DFT results

Compound, Symmetry, Case, Method, Remark, Result
"Si (001) (2×1 phase, H-capped elsewhere)", -, "band of the symmetric Ge-H stretch of GeH3 bonded to Si (one mode per cell) at the reacting site after the step Ge2H6(g) → GeH3* + GeH3* (at the two atoms of one dimer (bare Si and bare Ge)), 2.4 nm² cell", DFT (PBEsol), the product may have lower forms, harmonic vibrational frequency 2056 cm⁻¹
"Ru(0001), with a quarter layer of O in hcp hollows (2×2)", -, "band of the skeletal bend at C bonded to three C, Pt and Ru (mixed with the skeletal bend at CH bonded to two C and Pt; Ru-C stretch of CH2 bonded to C and Ru; the 3rd highest in wavenumber of 4 such; one mode per cell) at the reacting site after the step Pt(MeCp)Me3 → C9H15Pt* + H* (Pt(MeCp)Me3 dissociates at a C-H bond of the ring's methyl), 1.0 nm² cell", r2SCAN+rVV10, such values missed their lab check in r2SCAN+rVV10; the product may have lower forms, harmonic vibrational frequency 443 cm⁻¹; harmonic frequency with H replaced by D 409 cm⁻¹
hydroxyl-terminated beta-Ga2O3 (010) surface carrying 5.8 OH/nm² at terminal sites and 5.8 OH/nm² at bridging sites, -, "C atom (in C2H6GaO; bonded to 3 H and C) of the adsorbed product of the step O-GaEt2* + H2O → O-GaEt(OH)* + C2H6 (earlier: GaEt3 binds at O-H and loses Et as C2H6), coverage 0.73 per nm²", PBEsol ΔSCF on r2SCAN+rVV10 geometries, not checked against measurements; the product may have lower forms, C 1s BE shift from TEGa vapor (reference atom: C bonded to 3 H and C) -0.37 eV
added Ni atom in a-Hf2Si2O5N2, -, "charge +1, Fermi level at mid-gap, mean over cells' lowest sites", PBEsol on r2SCAN geometries, not checked against measurements; a learned potential made the glass, solution energy relative to bulk Ni 1.67 eV; E_sol vs. isolated Ni atom -3.79 eV
a single Al adatom on monolayer 1T-SnS2, -, -, r2SCAN+rVV10, may depend on the cell and k-mesh, "nearest-neighbor S distance at the lowest-energy site 2.25 Å; adsorption height at the most stable site, measured from the clean surface's topmost atom -0.05 Å; Bader charge at the lowest-energy site 2.27 e; magnitude of the adatom's Hirshfeld magnetic moment (spin only) at the lowest-energy site 0.00 μ_B"
bare Rh(111) surface, -, "ordered monolayer of the phosphonic acid C11H25O3P (R-PO(OH)2 → RPO3H* + ½ H2, R = undecyl), 4.6 molecules per nm², 2 per cell", rev-vdW-DF2, this kind of calculation missed its lab check; such tilts were far too large, average tilt of the tails away from the perpendicular to the surface 35.5 deg
C_i near SiO2 on polar-face 4H-SiC (model 3), -, "4.8 Å into the amorphous SiO2 from interface 1, the Si face, (0001), of 4H-SiC against SiO2, bonded to 1 O + 1 Si at charge +2, bonded to 1 O + 2 Si at charge -2", HSE06 hybrid DFT, one site in one model; includes a wider rearrangement of the stack; the defect moves or rebonds away from this site; its depth differs with its charge; this method missed its lab check, E(+2/0) − EV in terms of the 4H-SiC valence band edge 0.38 eV; +2/0 transition level below the CBM of 4H-SiC 2.75 eV; (+2/0) charge transition level above the VBM of amorphous SiO2 3.04 eV; trap level (+2/0) below EC of a-SiO2 4.43 eV
α-cristobalite SiO2(101) with 4.9 single silanols per nm², -, "loss peak (mostly the O-H stretch of OH bonded to Hf; the lower in wavenumber of 2 such) in the infrared difference spectrum (after less before, reacting groups only, field normal to the surface, 20 cm-1 line width) of the step Hf-O-H* + Zr(NMe2)4 → Hf-O-Zr(NMe2)3* + HNMe2 (earlier: HfCl4 binds at O-H and loses Cl as HCl, then H2O replaces the grafted group's Cl with OH, releasing HCl (three times)), 1.6 nm² cell", r2SCAN+rVV10, not checked against measurements; the product may have lower forms, "magnitude of the negative IR difference peak per cell, as the intensity of one line of equal height 20 km/mol"
amorphous In-Ga-Zn oxide (In:Ga:Zn = 4:2:3), -, "In atom (bonded to 5 O; 3.53 Å from the defect) at an O vacancy holding one H (charge -1; as H on metal; the missing O was bonded to 1 In, 1 Ga and 1 Zn; nearest metals Ga at 1.8 Å, Zn at 2.5 Å, In at 2.6 Å, Zn at 3.0 Å and In at 3.5 Å)", LAK on r2SCAN geometries, "such values missed their lab check, which had only other elements; a learned potential made the glass; it may ionize in a larger cell; metals trap two of the electrons, and in HSE06 such forms are almost never as stable as charge +1", ¹¹⁵In quadrupole coupling C_Q (eQV_zz/h) -180 MHz
diamond-cubic Ge, -, "substitutional Pd impurity, net spin 1 μB at charge -1 and 0 μB at charge -2", HSE06 + one-dimensional multiphonon theory, "the spin is unsure; the carrier changes its orbital on the way; from an extrapolated curve; other routes probably dominate; such values missed their lab check badly, and real capture can be far faster", "hole trapping cross-section at 300 K, direct multiphonon mechanism, trap charge -2 before capture 3.1e-20 cm²; hole trapping cross-section at 450 K, direct multiphonon mechanism, trap charge -2 before capture 2.8e-18 cm²; Cp (300 K, direct multiphonon capture, defect charge q = -2 before capture) 5.8e-13 cm³/s; Ea(σp) near 300 K, q = -2 before capture 0.33 eV"
third transition state in the aqueous cleavage of the Si-Si bond of SiH(OSiH3)(SiH3)-SiH3 (a cluster model of silicon's native oxide) by water (helped by NH3), -, "3 further explicit waters, etchant at 1 mol/L, associative path; at this point: H transfer", B3LYP-D4/C-PCM, -, Si-Si bond distance (bond to the leaving group) 3.986 Å; imag. freq. (abs. value) 974 cm⁻¹
gas-phase protolysis Ru(C2H5)Cp(CO)2 + CH3SH → Ru(CH3S)Cp(CO)2 + C2H6, -, -, transition-state theory with Eckart tunneling on PBE0-D3(BJ)//ωB97X-D3(BJ), the same calculation in ωB97M-V missed its lab check on rates, log10 k_HPL at 100 °C (k in cm³/molecule/s) -39.5; log10 k_HPL at 200 °C (k in cm³/molecule/s) -34.3; log10 k_HPL at 300 °C (k in cm³/molecule/s) -30.9; log10 k_HPL at 400 °C (k in cm³/molecule/s) -28.4
amorphous phase of In-Ga-Zn-O with 2:1:2 cation stoichiometry, -, "In atom (bonded to 5 O; 3.36 Å from the defect) at interstitial H (charge -1; as a hydroxyl; nearest metals Zn at 2.5 Å, In at 2.7 Å, In at 2.8 Å, In at 3.0 Å and Zn at 3.1 Å)", LAK on r2SCAN geometries, "such values missed their lab check, which had only other elements; a learned potential made the glass; metals trap two of the electrons, and in HSE06 such forms are almost never as stable as charge +1; includes a lasting rearrangement of the glass", ¹¹⁵In quadrupole coupling C_Q (eQV_zz/h) -66 MHz
interstitial F in amorphous Ga-Zn oxide (Ga:Zn = 2:1), -, "charge -1, as a fluoride ion, with F bonded to Zn at 1.87 Å, Zn at 2.02 Å", r2SCAN meta-GGA, a learned potential made the glass, highest harmonic LVM wavenumber of the defect in a rigid host 456 cm⁻¹; Bader charge on that F atom -0.78 e
amorphous ZrO2/amorphous Al2O3 heterostructure, -, Al atom (bonded to 4 O at 1.72 to 1.77 Å; 2.0 Å from the defect's centre; 1.1 Å into the amorphous Al2O3 from the interface) at an O vacancy (charge +2; 0.5 Å into the amorphous Al2O3 from the interface) in a stack, HSE06 hybrid DFT, one small model of the interface; includes a wider rearrangement of the stack, IAO partial charge on Al in the ground state 1.28 e
reaction Mo(N(CH3)2)3(NH2)* + H* → Mo(N(CH3)2)2(NH2)* + HN(CH3)2* on Mo/N-terminated β-Mo2N(001), -, -, rev-vdW-DF2, "this method missed its lab check; the saddle is only one stage's, and another may be higher; DFT didn't follow the whole path", activation energy relative to the separately adsorbed reactants 1.78 eV
Al, Fm-3m, Be on Al's site, r2SCAN meta-GGA, not checked against measurements, solution energy of Be relative to bulk Be 0.67 eV
a-InGaZnO4 (cooling rate 3 K/ps), -, "O atom (bonded to 2 In and 1 Ga; to 2 In, 1 Ga and 1 Zn without the defect; 1.50 Å from the defect) at interstitial H (charge +1; as a hydroxyl; nearest metals Zn at 2.3 Å, Zn at 2.4 Å, Zn at 2.5 Å, Ga at 2.6 Å and In at 2.9 Å)", LAK on r2SCAN geometries, such values missed their lab check; a learned potential made the glass; includes a lasting rearrangement of the glass, ¹⁷O QCC (C_Q) -3.28 MHz
surface step TiI_ads → Ti_ads + I_ads on Al3Ti(110) (Al-terminated) with 10.7 C per nm² preadsorbed, -, 1.4 nm² cell, harmonic transition-state theory on rev-vdW-DF2, this method missed its lab check on clean surfaces' barriers; the surface itself rearranges; the layer has a lower arrangement that the search missed; may include a further rebuilding of the surface, log10 of the forward rate coefficient in s⁻¹ at 200 °C 9.3; log10 of the forward rate coefficient in s⁻¹ at 300 °C 9.8; log10 of the forward rate coefficient in s⁻¹ at 400 °C 10.1
"monoclinic Hf0.25Zr0.75O2, space group P21/c, doped with aluminum (6.25% of cation sites) and containing 1.56% compensating oxygen vacancies", -, "stress-free, one quasi-random Zr23Hf7Al2O63 cell", r2SCAN+rVV10, -, ρ 6.607 g/cm³; effective infrared-active mode frequency 351 cm⁻¹
MgZn7Se8, F-43m, "Bi on Zn's site, an ordered alloy, on the 4b site with 4 Se neighbours at a mean 2.47 Å", DD-RSH-CAM, "spin-orbit coupling matters here, and is left out; a lower state may be missing", (+/0) charge transition level above the VBM 2.45 eV; (+/0) charge transition level below the CBM 0.75 eV; (0/−) charge transition level above the VBM 3.05 eV; (0/−) charge transition level below the CBM 0.16 eV
*CH3CH → *CH2CH + *H over Ir(100), -, -, r2SCAN+rVV10//rev-vdW-DF2, not checked against measurements, reaction energy for separately adsorbed reactants and products -0.66 eV
added Ga atom in a-Zn2SiO4, -, Fermi level at mid-gap, PBEsol on r2SCAN geometries, not checked against measurements; a learned potential made the glass, ground-state charge state 3 e
amorphous In-Ga-Zn oxide (In:Ga:Zn = 3:1:1), -, "O atom (bonded to 2 In and 2 Zn at 1.91 to 2.24 Å), defect-free, quenched sample 8", r2SCAN with semicore states, such values missed their lab check; a learned potential made the glass, ¹⁷O QCC (C_Q) 2.36 MHz
added Ti atom in a-Al2O3, -, "charge +3, Fermi level at mid-gap, mean over cells' lowest sites", DD-PBE0 on r2SCAN geometries, not checked against measurements; a learned potential made the glass, E_sol vs. isolated Ti atom -7.16 eV
"bare WC(0001), ending in W", -, "ordered monolayer of the thiol C18H38S (R-SH → RS* + ½ H2, R = octadecyl), 4.55 molecules per nm², 1 per cell", rev-vdW-DF2, -, "N_gauche in the tails 0 per cell; average number of bonds between adsorbate and surface, Nb 3 per molecule; average S(molecule)–W(surface) bond distance 2.50 Å"
cubic In2O3, -, "Os-on-In substitution, charge +1, spin 1, on the In site with 6 O at a mean 2.18 Å, about Ci symmetry, nucleus: In with 6 O at 2.13 to 2.24 Å, 3.36 Å from the atom with the most spin, mean of 2 alike", HSE06 hybrid DFT, "rough, as it's sensitive to the k-mesh; the isotropic part lacks core polarization", "¹¹⁵In isotropic hyperfine constant -5.62 MHz; axial component of the ¹¹⁵In hyperfine tensor, (A∥ − a_iso)/2 0.66 MHz"
amorphous phase of In-Ga-Zn-O with 1:4:1 cation stoichiometry, -, "O atom (bonded to 2 In and 1 Ga; 3.40 Å from the defect) at an O vacancy holding one H (charge +1; as H on metal; the missing O was bonded to 2 Ga and 1 Zn; nearest metals Ga at 1.9 Å, Ga at 1.9 Å, Zn at 2.3 Å, Zn at 3.6 Å and Zn at 3.7 Å)", r2SCAN meta-GGA, "not checked against measurements; a learned potential made the glass; without the cell's charged background, about 0.2 eV higher per unit of positive charge; with the core hole its sign may differ", "O 1s binding energy shift in the initial-state approximation, relative to the O mean in the pristine film 0.35 eV; defect-induced initial-state shift in the O 1s binding energy of the same atom 0.12 eV"
bare (110)-oriented surface of rutile-structured TiO2, -, "N atom (in C6H18HfN3; bonded to 2 C and Hf) of reacted Hf(NMe2)4 (split into C6H18HfN3 (on O and Ti) and C2H6N (on Ti)), coverage 0.87 per nm²", r2SCAN ΔSCF on r2SCAN+rVV10 geometries, "its lab check passed, but had no case like this; other products may be lower", "N 1s core-level binding energy (CLBE, from the surface's pre-adsorption vacuum level, aligned to one measured peak) 403.79 eV"
clean Co(0001) surface, -, "C atom (bonded to O and Ru, and to 3 Co of the surface; one of 2 alike) of intact adsorbed tricarbonyl(1,3-cyclohexadiene)ruthenium, coverage 1.19 per nm²", r2SCAN ΔSCF on r2SCAN+rVV10 geometries, not checked against measurements, "core-level C 1s binding-energy shift (relative to C bonded to O and Ru in gaseous Ru(chd)(CO)3, after adding the adsorbate-free surface's work function) -2.79 eV; initial-state part of the C 1s shift (relative to C bonded to O and Ru in gaseous Ru(chd)(CO)3, after adding the adsorbate-free surface's work function) 0.44 eV; final-state (screening) part of the C 1s shift (relative to C bonded to O and Ru in gaseous Ru(chd)(CO)3, after adding the adsorbate-free surface's work function) -3.23 eV"
bare W(110), -, "Cl atom (bonded to Si, and to W of the surface; one of 2 alike) of intact adsorbed Si(nPr)Cl3, coverage 0.88 per nm²", r2SCAN+rVV10, "at best metastable, as a reacted form is lower", Cl–Si bond length 2.08 Å; chlorine–tungsten bond distance to the surface 2.75 Å; z − z(top heavy atom of the adsorbate-free surface) 2.8 Å
reaction Ni(iPr-dad)2* → Ni(iPr-dad)* + iPr-dad* on Ni/Si-terminated NiSi(111) precovered with 1.3 N(CH3)2 per nm², -, "1.54 nm² cell, iPr-dad: 1,4-diisopropyl-1,4-diazabutadiene", optB88-vdW//rev-vdW-DF2, "the same calculation in rev-vdW-DF2 missed its lab check on clean surfaces' barriers; the barrier may be too high, as the path starts above the reactants' lowest state; any barrier to entering the layer is left out; DFT didn't follow the whole path", "Ea,app (from the gas-phase reactant) -1.19 eV"